- MnFe₂Pd₃Ni₆ (No. 6), uniaxial strain ε = +1.5% along [001]: DFT-PBEsol a 5.147 angstrom, lattice parameter b 3.590 angstrom, unit cell dimension c 8.217 angstrom, calculated density 9.695 g/cc, mean nearest-neighbour distance 2.499 angstrom, minimum first-shell coordination distance d_min of Pd 2.501 angstrom
- TaNbW2 (P2/m): DFT-PBEsol a 2.772 angstrom, lattice parameter b 4.527 angstrom, unit cell dimension c 5.327 angstrom, calculated density 16.18 g/cc, mean nearest-neighbour distance 2.771 angstrom